Relaxed structures from a DFT study of the reaction O-BH2* + O3 → O-BH(OOOH)* (oxidant's insertion; following O-H* + BH3 → O-BH2* + H2; the grafted B is bonded to one O of the surface) on α-cristobalite SiO2(101) with 4.9 single silanols per nm²

They can include metastable forms and reference structures, such as a clean host or a free molecule. Learned potentials proposed many of the starting structures, and made any amorphous part.

A slab (BH17O64Si32), relaxed in r2SCAN+rVV10 with the first 40 atoms held:
114
Lattice="12.8567 0 0 -2.0524 12.6918 0 0 0 22.5" pbc="T T F"
H 7.08 2.814 6
H 3.353 5.987 6
H -0.375 9.16 6
H 8.755 12.333 6
H 1.73 0.184 6.474
H 10.859 3.357 6.474
H 7.132 6.53 6.474
H 3.405 9.703 6.474
O 5.86 1.102 7.332
O 2.133 4.275 7.332
O 11.262 7.448 7.332
O 7.535 10.621 7.332
Si 6.589 2.542 7.355
Si 2.862 5.715 7.355
Si -0.866 8.888 7.355
Si 8.264 12.061 7.355
Si 2.254 0.295 7.843
O 9.267 0.518 7.774
Si 11.383 3.467 7.843
O 5.539 3.691 7.774
Si 7.656 6.64 7.843
O 1.812 6.864 7.774
Si 3.929 9.813 7.843
O 10.941 10.037 7.774
O 0 2.816 7.898
O 9.129 5.989 7.898
O 5.402 9.162 7.898
O 1.675 12.335 7.898
Si 5.232 0.017 8.345
O 2.383 1.84 8.29
Si 1.505 3.19 8.345
O 11.512 5.013 8.29
Si 10.634 6.363 8.345
O 7.785 8.186 8.29
Si 6.907 9.536 8.345
O 4.058 11.358 8.29
O 7.806 2.577 8.414
O 4.078 5.75 8.414
O 0.351 8.923 8.414
O 9.481 12.096 8.414
Si 9.106 1.72 8.853
O 10.408 2.676 8.863
Si 5.378 4.893 8.853
O 6.681 5.847 8.863
Si 1.65 8.065 8.853
O 2.952 9.021 8.864
Si 10.777 11.238 8.85
O -0.774 12.19 8.865
O 5.247 0.647 9.831
O 1.527 3.825 9.827
O 10.661 7.006 9.822
O 6.926 10.18 9.822
O 10.557 10.661 10.343
O 8.922 1.15 10.353
O 5.19 4.327 10.355
O 1.46 7.492 10.353
O 0.086 2.146 11.243
O 9.21 5.33 11.225
O 5.467 8.513 11.227
Si 4.591 0.41 11.283
Si 0.859 3.57 11.268
Si 9.988 6.751 11.26
Si 6.255 9.929 11.263
O 1.738 11.689 11.258
O 3.582 1.622 11.627
O -0.166 4.773 11.604
O 8.963 7.951 11.594
O 5.238 11.134 11.606
Si 9.394 1.356 11.891
Si 5.669 4.539 11.889
Si 1.929 7.688 11.892
Si 11.042 10.851 11.875
O 10.866 0.746 12.136
O 7.14 3.928 12.13
O 3.406 7.093 12.135
O -0.342 10.222 12.072
O 9.512 2.921 12.273
O 5.784 6.103 12.271
O 2.033 9.254 12.281
Si 1.19 10.623 12.346
O -1.679 12.411 12.269
O 5.752 0.417 12.407
Si 12.415 1.109 12.381
O 2.017 3.598 12.398
Si 8.687 4.302 12.372
O 11.147 6.77 12.389
Si 4.95 7.481 12.374
O 7.417 9.939 12.388
Si -0.394 5.9 12.747
Si 8.731 9.068 12.746
O 8.338 0.574 12.831
Si 3.349 2.757 12.763
O 4.619 3.755 12.837
O 0.882 6.892 12.832
O 10.005 10.062 12.834
Si 5.027 12.252 12.765
O -0.211 1.79 13.843
O 8.908 5.006 13.827
O 5.165 8.186 13.828
O 1.373 11.351 13.795
H 0.688 1.733 14.194
O 2.998 2.078 14.199
H 9.804 4.946 14.185
O -0.748 5.187 14.167
H 6.063 8.147 14.184
O 8.382 8.338 14.158
O 4.758 11.541 14.197
H -0.352 4.328 14.348
H 8.727 7.449 14.297
H 4.936 10.597 14.276
H 3.551 1.361 14.523
B 2.061 11.081 14.934
H 2.526 9.994 15.119
H 2.113 11.95 15.759

A slab (BH17O67Si32), relaxed in r2SCAN+rVV10 with the first 40 atoms held:
117
Lattice="12.8567 0 0 -2.0524 12.6918 0 0 0 22.5" pbc="T T F"
H 7.08 2.814 6
H 3.353 5.987 6
H -0.375 9.16 6
H 8.755 12.333 6
H 1.73 0.184 6.474
H 10.859 3.357 6.474
H 7.132 6.53 6.474
H 3.405 9.703 6.474
O 5.86 1.102 7.332
O 2.133 4.275 7.332
O 11.262 7.448 7.332
O 7.535 10.621 7.332
Si 6.589 2.542 7.355
Si 2.862 5.715 7.355
Si -0.866 8.888 7.355
Si 8.264 12.061 7.355
Si 2.254 0.295 7.843
O 9.267 0.518 7.774
Si 11.383 3.467 7.843
O 5.539 3.691 7.774
Si 7.656 6.64 7.843
O 1.812 6.864 7.774
Si 3.929 9.813 7.843
O 10.941 10.037 7.774
O 0 2.816 7.898
O 9.129 5.989 7.898
O 5.402 9.162 7.898
O 1.675 12.335 7.898
Si 5.232 0.017 8.345
O 2.383 1.84 8.29
Si 1.505 3.19 8.345
O 11.512 5.013 8.29
Si 10.634 6.363 8.345
O 7.785 8.186 8.29
Si 6.907 9.536 8.345
O 4.058 11.358 8.29
O 7.806 2.577 8.414
O 4.078 5.75 8.414
O 0.351 8.923 8.414
O 9.481 12.096 8.414
Si 10.774 11.236 8.847
Si 9.108 1.719 8.853
O 10.408 2.677 8.862
Si 5.379 4.894 8.853
O 6.681 5.848 8.863
Si 1.65 8.066 8.853
O 2.952 9.021 8.864
O -0.775 12.187 8.866
O 5.25 0.627 9.842
O 1.526 3.826 9.827
O 10.666 7.011 9.82
O 6.932 10.182 9.821
O 10.524 10.647 10.328
O 8.936 1.148 10.353
O 5.197 4.333 10.358
O 1.458 7.498 10.355
O 9.217 5.335 11.22
O 5.475 8.52 11.228
Si 4.606 0.398 11.304
O 0.104 2.141 11.252
Si 0.867 3.57 11.272
Si 9.995 6.755 11.258
Si 6.265 9.935 11.263
O 1.73 11.694 11.296
O 3.613 1.629 11.639
O -0.16 4.767 11.615
O 8.969 7.952 11.597
O 5.252 11.141 11.607
Si 11.045 10.828 11.847
Si 9.413 1.362 11.888
Si 5.682 4.549 11.89
Si 1.933 7.693 11.892
O -0.346 10.174 11.988
O 10.882 0.745 12.143
O 7.152 3.936 12.133
O 3.411 7.094 12.122
O -1.662 12.389 12.232
O 9.533 2.93 12.26
O 5.795 6.115 12.273
O 2.035 9.254 12.301
O 5.763 0.393 12.434
Si 12.438 1.088 12.376
O 2.031 3.602 12.394
Si 8.701 4.306 12.369
O 11.155 6.772 12.385
Si 4.952 7.488 12.369
O 7.428 9.941 12.386
Si 1.163 10.612 12.359
Si -0.388 5.904 12.75
Si 8.739 9.069 12.749
O 8.35 0.599 12.829
Si 3.367 2.769 12.762
O 4.633 3.771 12.843
O 0.892 6.888 12.835
O 10.017 10.06 12.837
Si 5.06 12.25 12.78
O 8.928 5.007 13.824
O 5.143 8.196 13.827
O 1.243 11.287 13.819
O -0.169 1.73 13.853
H 0.746 1.717 14.166
O 3.01 2.099 14.203
H 9.828 4.953 14.175
O -0.753 5.206 14.175
H 6.041 8.182 14.186
O 8.395 8.346 14.165
H 4.872 10.571 14.238
O 4.908 11.533 14.222
H 8.733 7.453 14.303
H -0.313 4.381 14.401
H 3.599 1.421 14.546
B 1.494 10.887 15.132
O -1.258 11.64 15.173
H 2.067 9.748 15.291
H 2.558 11.4 15.658
O 10.656 11.476 15.884
O 0.539 10.988 16.116

A slab (BH17O67Si32, net moment 2 μB), relaxed in r2SCAN+rVV10 with the first 40 atoms held:
117
Lattice="12.8567 0 0 -2.0524 12.6918 0 0 0 22.5" pbc="T T F"
H 7.08 2.814 6
H 3.353 5.987 6
H -0.375 9.16 6
H 8.755 12.333 6
H 1.73 0.184 6.474
H 10.859 3.357 6.474
H 7.132 6.53 6.474
H 3.405 9.703 6.474
O 5.86 1.102 7.332
O 2.133 4.275 7.332
O 11.262 7.448 7.332
O 7.535 10.621 7.332
Si 6.589 2.542 7.355
Si 2.862 5.715 7.355
Si -0.866 8.888 7.355
Si 8.264 12.061 7.355
Si 2.254 0.295 7.843
O 9.267 0.518 7.774
Si 11.383 3.467 7.843
O 5.539 3.691 7.774
Si 7.656 6.64 7.843
O 1.812 6.864 7.774
Si 3.929 9.813 7.843
O 10.941 10.037 7.774
O 0 2.816 7.898
O 9.129 5.989 7.898
O 5.402 9.162 7.898
O 1.675 12.335 7.898
Si 5.232 0.017 8.345
O 2.383 1.84 8.29
Si 1.505 3.19 8.345
O 11.512 5.013 8.29
Si 10.634 6.363 8.345
O 7.785 8.186 8.29
Si 6.907 9.536 8.345
O 4.058 11.358 8.29
O 7.806 2.577 8.414
O 4.078 5.75 8.414
O 0.351 8.923 8.414
O 9.481 12.096 8.414
Si 1.648 8.062 8.848
Si 10.777 11.239 8.848
Si 9.109 1.721 8.852
O 10.409 2.677 8.862
Si 5.379 4.891 8.854
O 6.679 5.85 8.861
O 2.948 9.023 8.867
O -0.77 12.186 8.867
O 5.227 0.633 9.84
O 1.539 3.84 9.818
O 10.679 7.024 9.812
O 6.912 10.166 9.834
O 5.206 4.303 10.348
O 1.437 7.465 10.333
O 10.547 10.669 10.34
O 8.944 1.154 10.354
O 0.187 2.112 11.239
O 9.236 5.337 11.191
Si 4.64 0.435 11.324
Si 0.904 3.564 11.27
Si 10.015 6.754 11.25
O 5.479 8.543 11.312
Si 6.291 9.942 11.308
O 1.806 11.699 11.395
O -0.161 4.726 11.622
O 8.993 7.947 11.602
O 3.617 1.623 11.698
O 5.315 11.171 11.681
Si 9.467 1.381 11.872
Si 5.717 4.535 11.87
Si 1.956 7.617 11.856
Si 11.068 10.833 11.86
O 3.43 7.004 12.031
O -0.312 10.177 11.985
O 10.937 0.753 12.091
O 7.189 3.911 12.096
O 9.595 2.949 12.237
O 5.843 6.104 12.214
O 2.069 9.189 12.247
Si 8.73 4.307 12.342
Si 1.209 10.532 12.321
O -1.615 12.382 12.285
O 5.833 0.469 12.406
Si 12.485 1.091 12.374
O 2.073 3.632 12.382
O 11.182 6.759 12.369
Si 4.948 7.441 12.381
O 7.478 9.935 12.405
Si -0.377 5.874 12.748
O 8.426 0.634 12.847
Si 3.392 2.797 12.805
O 4.68 3.771 12.847
O 0.92 6.84 12.822
Si 8.781 9.052 12.77
O 10.06 10.047 12.841
Si 5.112 12.317 12.807
O -0.164 1.775 13.837
O 8.937 5.019 13.795
O 4.987 8.013 13.888
O 1.275 11.05 13.897
H 0.73 1.741 14.204
H 9.83 4.965 14.163
O -0.751 5.192 14.178
O 8.493 8.33 14.191
H 5.812 8.352 14.249
O 4.89 11.606 14.239
O 3.014 2.184 14.254
H 8.692 7.39 14.266
H -0.333 4.352 14.396
H 3.647 1.633 14.748
B 1.873 11.909 14.652
O -0.698 8.579 14.842
H 4.407 12.103 14.911
O 4.469 0.06 15.36
H -0.988 12.152 15.522
O 0.191 8.609 15.656
H -0.54 12.518 15.99

A slab (BH17O67Si32), relaxed in r2SCAN+rVV10 with the first 40 atoms held:
117
Lattice="12.8567 0 0 -2.0524 12.6918 0 0 0 22.5" pbc="T T F"
H 7.08 2.814 6
H 3.353 5.987 6
H -0.375 9.16 6
H 8.755 12.333 6
H 1.73 0.184 6.474
H 10.859 3.357 6.474
H 7.132 6.53 6.474
H 3.405 9.703 6.474
O 5.86 1.102 7.332
O 2.133 4.275 7.332
O 11.262 7.448 7.332
O 7.535 10.621 7.332
Si 6.589 2.542 7.355
Si 2.862 5.715 7.355
Si -0.866 8.888 7.355
Si 8.264 12.061 7.355
Si 2.254 0.295 7.843
O 9.267 0.518 7.774
Si 11.383 3.467 7.843
O 5.539 3.691 7.774
Si 7.656 6.64 7.843
O 1.812 6.864 7.774
Si 3.929 9.813 7.843
O 10.941 10.037 7.774
O 0 2.816 7.898
O 9.129 5.989 7.898
O 5.402 9.162 7.898
O 1.675 12.335 7.898
Si 5.232 0.017 8.345
O 2.383 1.84 8.29
Si 1.505 3.19 8.345
O 11.512 5.013 8.29
Si 10.634 6.363 8.345
O 7.785 8.186 8.29
Si 6.907 9.536 8.345
O 4.058 11.358 8.29
O 7.806 2.577 8.414
O 4.078 5.75 8.414
O 0.351 8.923 8.414
O 9.481 12.096 8.414
Si 10.774 11.237 8.848
Si 9.108 1.72 8.852
O 10.408 2.677 8.862
Si 5.379 4.893 8.852
O 6.681 5.849 8.863
Si 1.65 8.065 8.852
O 2.952 9.021 8.865
O -0.773 12.187 8.866
O 5.251 0.626 9.842
O 1.531 3.824 9.828
O 10.67 7.013 9.818
O 6.923 10.181 9.822
O 1.459 7.482 10.348
O 10.523 10.662 10.334
O 8.936 1.151 10.353
O 5.197 4.326 10.355
O 9.221 5.335 11.212
O 5.467 8.528 11.243
Si 4.617 0.402 11.308
O 0.121 2.131 11.252
Si 0.877 3.563 11.274
Si 9.999 6.754 11.256
Si 6.262 9.941 11.269
O 1.751 11.693 11.314
O 3.619 1.63 11.638
O -0.152 4.759 11.618
O 8.972 7.949 11.595
O 5.254 11.15 11.62
Si 9.422 1.367 11.885
Si 5.688 4.547 11.883
Si 1.932 7.688 11.883
Si 11.042 10.828 11.855
O -0.348 10.172 11.986
O 10.891 0.746 12.129
O 7.159 3.933 12.124
O 3.408 7.087 12.129
O 9.547 2.935 12.256
O 5.8 6.114 12.257
O 2.035 9.252 12.27
O -1.657 12.384 12.266
O 5.777 0.408 12.433
Si 12.443 1.088 12.381
O 2.039 3.597 12.399
Si 8.707 4.307 12.362
O 11.16 6.765 12.384
Si 4.951 7.481 12.373
O 7.432 9.941 12.384
Si 1.161 10.608 12.357
Si 8.738 9.064 12.749
O 8.363 0.61 12.834
Si 3.378 2.768 12.765
O 4.642 3.772 12.843
Si -0.383 5.897 12.75
O 0.892 6.891 12.835
O 10.019 10.051 12.839
Si 5.072 12.265 12.79
O -0.181 1.755 13.85
O 8.927 5.011 13.817
O 5.131 8.163 13.843
O 1.255 11.255 13.832
H 0.722 1.711 14.193
O 3.035 2.096 14.209
H 9.824 4.957 14.174
O -0.739 5.198 14.177
H 6.036 8.208 14.181
O 8.383 8.334 14.159
O 4.949 11.572 14.244
H 8.712 7.438 14.292
H 4.724 10.637 14.278
H -0.339 4.343 14.369
H 3.649 1.444 14.558
H -0.705 11.03 14.97
B 0.591 11.087 15.047
O 2.422 8.879 15.174
H 0.431 12.15 15.742
O 2.528 7.876 15.808
O 0.901 10.11 15.962

A slab (BH17O67Si32), relaxed in r2SCAN+rVV10 with the first 40 atoms held:
117
Lattice="12.8567 0 0 -2.0524 12.6918 0 0 0 22.5" pbc="T T F"
H 7.08 2.814 6
H 3.353 5.987 6
H -0.375 9.16 6
H 8.755 12.333 6
H 1.73 0.184 6.474
H 10.859 3.357 6.474
H 7.132 6.53 6.474
H 3.405 9.703 6.474
O 5.86 1.102 7.332
O 2.133 4.275 7.332
O 11.262 7.448 7.332
O 7.535 10.621 7.332
Si 6.589 2.542 7.355
Si 2.862 5.715 7.355
Si -0.866 8.888 7.355
Si 8.264 12.061 7.355
Si 2.254 0.294 7.843
O 9.266 0.518 7.774
Si 11.383 3.467 7.843
O 5.539 3.691 7.774
Si 7.656 6.64 7.843
O 1.812 6.864 7.774
Si 3.929 9.813 7.843
O 10.942 10.037 7.774
O 0 2.816 7.898
O 9.129 5.989 7.898
O 5.402 9.162 7.898
O 1.675 12.335 7.898
Si 5.232 0.017 8.345
O 2.383 1.84 8.29
Si 1.505 3.19 8.345
O 11.512 5.013 8.29
Si 10.634 6.363 8.345
O 7.785 8.186 8.29
Si 6.907 9.536 8.345
O 4.058 11.358 8.29
O 7.806 2.577 8.414
O 4.078 5.75 8.414
O 0.351 8.923 8.414
O 9.48 12.096 8.414
Si 9.107 1.72 8.853
O 10.408 2.676 8.863
Si 5.379 4.893 8.853
O 6.68 5.849 8.863
Si 1.651 8.064 8.851
O 2.95 9.023 8.864
Si 10.777 11.238 8.851
O -0.774 12.19 8.865
O 5.227 0.647 9.833
O 1.529 3.83 9.823
O 10.662 7.006 9.822
O 6.926 10.186 9.821
O 1.466 7.471 10.344
O 10.558 10.659 10.343
O 8.928 1.149 10.354
O 5.2 4.326 10.355
O 0.092 2.154 11.243
O 9.208 5.338 11.234
O 5.458 8.529 11.22
Si 4.586 0.437 11.299
Si 0.861 3.58 11.266
Si 9.99 6.756 11.261
Si 6.256 9.938 11.262
O 1.718 11.726 11.303
O -0.166 4.783 11.595
O 8.968 7.96 11.592
O 5.242 11.14 11.618
O 3.6 1.663 11.656
Si 9.409 1.361 11.888
Si 5.68 4.557 11.886
Si 1.939 7.684 11.878
Si 11.046 10.852 11.873
O 10.88 0.752 12.136
O 7.143 3.932 12.145
O 3.414 7.089 12.136
O -0.342 10.213 12.073
O 5.812 6.126 12.245
O 2.045 9.257 12.23
O 9.521 2.926 12.266
O -1.666 12.413 12.257
O 5.77 0.435 12.396
Si 12.431 1.111 12.379
O 2.013 3.614 12.397
Si 8.692 4.304 12.379
O 11.149 6.777 12.39
Si 4.958 7.489 12.366
O 7.417 9.942 12.387
Si 1.19 10.614 12.35
Si -0.388 5.909 12.741
Si 8.734 9.076 12.745
O 8.36 0.577 12.831
Si 3.356 2.801 12.789
O 4.615 3.814 12.845
O 0.887 6.902 12.827
O 10.005 10.073 12.836
Si 5.038 12.27 12.763
O -0.189 1.783 13.844
O 8.922 4.999 13.837
O 5.178 8.184 13.824
O 1.376 11.26 13.838
H 0.709 1.723 14.197
O 3.004 2.161 14.234
H 9.826 4.948 14.179
O -0.74 5.195 14.162
H 6.082 8.151 14.168
O 8.384 8.345 14.157
O 4.763 11.586 14.212
H 8.738 7.461 14.3
H 4.957 10.648 14.311
H -0.323 4.348 14.352
H 3.698 1.757 14.774
O 6.317 2.036 14.78
B 2.091 10.912 14.931
H 2.618 9.837 15.002
H 2.124 11.688 15.846
O 6.151 1.492 15.906
O 4.957 1.184 16.228

A slab (BH17O64Si32), relaxed in r2SCAN+rVV10 with the first 40 atoms held:
114
Lattice="12.8567 0 0 -2.0524 12.6918 0 0 0 22.5" pbc="T T F"
H 7.08 2.814 6
H 3.353 5.987 6
H -0.375 9.16 6
H 8.755 12.333 6
H 1.73 0.184 6.474
H 10.859 3.357 6.474
H 7.132 6.53 6.474
H 3.405 9.703 6.474
O 5.86 1.102 7.332
O 2.133 4.275 7.332
O 11.262 7.448 7.332
O 7.535 10.621 7.332
Si 6.589 2.542 7.355
Si 2.862 5.715 7.355
Si -0.866 8.888 7.355
Si 8.264 12.061 7.355
Si 2.254 0.294 7.843
O 9.266 0.518 7.774
Si 11.383 3.467 7.843
O 5.539 3.691 7.774
Si 7.656 6.64 7.843
O 1.812 6.864 7.774
Si 3.929 9.813 7.843
O 10.942 10.037 7.774
O 0 2.816 7.898
O 9.129 5.989 7.898
O 5.402 9.162 7.898
O 1.675 12.335 7.898
Si 5.232 0.017 8.345
O 2.383 1.84 8.29
Si 1.505 3.19 8.345
O 11.512 5.013 8.29
Si 10.634 6.363 8.345
O 7.785 8.186 8.29
Si 6.907 9.536 8.345
O 4.058 11.358 8.29
O 7.806 2.577 8.414
O 4.078 5.75 8.414
O 0.351 8.923 8.414
O 9.48 12.096 8.414
Si 9.106 1.719 8.854
O 10.408 2.675 8.863
Si 5.378 4.893 8.853
O 6.68 5.848 8.863
Si 1.65 8.065 8.853
O 2.952 9.022 8.864
Si 10.777 11.238 8.851
O -0.774 12.19 8.865
O 5.247 0.647 9.831
O 1.525 3.826 9.827
O 10.659 7.008 9.821
O 6.925 10.182 9.822
O 10.559 10.66 10.343
O 8.922 1.148 10.353
O 5.192 4.326 10.355
O 1.461 7.491 10.353
O 0.078 2.156 11.246
O 9.202 5.339 11.228
O 5.46 8.522 11.229
Si 4.588 0.418 11.283
Si 0.855 3.577 11.268
Si 9.983 6.758 11.259
Si 6.251 9.937 11.261
O 1.729 11.701 11.263
O 3.584 1.636 11.621
O -0.165 4.784 11.602
O 8.962 7.962 11.592
O 5.237 11.144 11.603
Si 9.392 1.36 11.891
Si 5.667 4.544 11.889
Si 1.929 7.695 11.891
Si 11.041 10.857 11.875
O 10.864 0.75 12.143
O 7.137 3.933 12.14
O 3.404 7.098 12.142
O -0.345 10.227 12.08
O 9.511 2.926 12.264
O 5.784 6.111 12.263
O 2.033 9.262 12.271
Si 1.189 10.63 12.348
O -1.679 12.418 12.26
O 5.748 0.425 12.408
Si 12.413 1.114 12.382
O 2.012 3.603 12.399
Si 8.685 4.307 12.374
O 11.142 6.777 12.388
Si 4.949 7.487 12.375
O 7.412 9.947 12.387
Si -0.396 5.91 12.745
Si 8.727 9.078 12.745
O 8.335 0.582 12.832
Si 3.347 2.765 12.761
O 4.614 3.766 12.837
O 0.877 6.904 12.833
O 10 10.072 12.835
Si 5.025 12.26 12.763
O -0.207 1.788 13.846
O 8.914 5.004 13.83
O 5.172 8.187 13.83
O 1.378 11.349 13.801
H 0.694 1.732 14.192
O 2.997 2.08 14.194
H 9.816 4.953 14.177
O -0.754 5.198 14.165
H 6.073 8.148 14.18
O 8.375 8.348 14.157
O 4.753 11.546 14.194
H 8.734 7.466 14.306
H 4.95 10.607 14.28
H -0.343 4.349 14.36
H 3.554 1.367 14.519
B 2.069 11.056 14.934
H 2.536 9.966 15.093
H 2.122 11.906 15.776

A slab (BH17O67Si32), relaxed in r2SCAN+rVV10 with the first 40 atoms held:
117
Lattice="12.8567 0 0 -2.0524 12.6918 0 0 0 22.5" pbc="T T F"
H 7.08 2.814 6
H 3.353 5.987 6
H -0.375 9.16 6
H 8.755 12.333 6
H 1.73 0.184 6.474
H 10.859 3.357 6.474
H 7.132 6.53 6.474
H 3.405 9.703 6.474
O 5.86 1.102 7.332
O 2.133 4.275 7.332
O 11.262 7.448 7.332
O 7.535 10.621 7.332
Si 6.589 2.542 7.355
Si 2.862 5.715 7.355
Si -0.866 8.888 7.355
Si 8.264 12.061 7.355
Si 2.254 0.295 7.843
O 9.267 0.518 7.774
Si 11.383 3.467 7.843
O 5.539 3.691 7.774
Si 7.656 6.64 7.843
O 1.812 6.864 7.774
Si 3.929 9.813 7.843
O 10.941 10.037 7.774
O 0 2.816 7.898
O 9.129 5.989 7.898
O 5.402 9.162 7.898
O 1.675 12.335 7.898
Si 5.232 0.017 8.345
O 2.383 1.84 8.29
Si 1.505 3.19 8.345
O 11.512 5.013 8.29
Si 10.634 6.363 8.345
O 7.785 8.186 8.29
Si 6.907 9.536 8.345
O 4.058 11.358 8.29
O 7.806 2.577 8.414
O 4.078 5.75 8.414
O 0.351 8.923 8.414
O 9.481 12.096 8.414
Si 10.774 11.237 8.849
Si 9.109 1.721 8.851
O 10.408 2.678 8.863
Si 5.378 4.893 8.856
O 6.681 5.847 8.863
Si 1.65 8.065 8.854
O 2.952 9.021 8.864
O -0.773 12.185 8.866
O 5.241 0.627 9.846
O 1.529 3.831 9.821
O 10.671 7.009 9.82
O 6.939 10.175 9.823
O 10.516 10.66 10.334
O 8.939 1.154 10.353
O 5.19 4.331 10.36
O 1.459 7.499 10.357
O 0.13 2.117 11.235
O 9.222 5.318 11.204
O 5.484 8.486 11.212
Si 4.595 0.377 11.304
Si 0.879 3.555 11.267
Si 10 6.737 11.255
Si 6.274 9.9 11.26
O 1.739 11.658 11.267
O -0.166 4.739 11.611
O 8.968 7.93 11.594
O 5.254 11.101 11.61
O 3.602 1.588 11.685
Si 9.424 1.365 11.884
Si 5.674 4.528 11.896
Si 1.927 7.677 11.898
Si 11.027 10.826 11.858
O -0.362 10.167 11.986
O 10.893 0.754 12.139
O 7.152 3.924 12.117
O 3.41 7.093 12.129
O 9.53 2.926 12.278
O 5.785 6.091 12.293
O 2.018 9.238 12.318
Si 1.146 10.593 12.332
O -1.669 12.378 12.268
O 5.761 0.343 12.43
Si 12.451 1.092 12.381
O 2.048 3.599 12.377
Si 8.696 4.304 12.362
O 11.157 6.749 12.385
Si 4.954 7.472 12.369
O 7.426 9.912 12.393
Si -0.389 5.871 12.749
Si 5.076 12.235 12.748
O 8.359 0.582 12.815
Si 3.358 2.746 12.801
O 4.641 3.733 12.849
O 0.89 6.86 12.831
Si 8.739 9.039 12.753
O 10.008 10.038 12.837
O -0.163 1.777 13.837
O 8.914 5.026 13.809
O 5.165 8.208 13.812
O 1.206 11.308 13.786
H 0.746 1.752 14.173
O 2.956 2.13 14.238
H 9.806 4.958 14.177
O -0.749 5.166 14.17
H 6.057 8.147 14.183
O 8.392 8.301 14.161
H 4.965 10.554 14.239
O 4.939 11.519 14.213
H 8.703 7.395 14.275
H -0.361 4.303 14.353
H 3.498 1.466 14.696
B 1.99 11.338 14.888
H 2.553 10.395 15.34
O 2.064 12.579 15.478
H 4.611 12.584 15.704
O 6.182 0.554 16.248
O 3.001 12.54 16.634
